At the r²SCAN level, Ba6ScAl3O12 (Amm2, orthorhombic) shows a mean distance from Sc to its 5 nearest neighbours of 2.069 Å.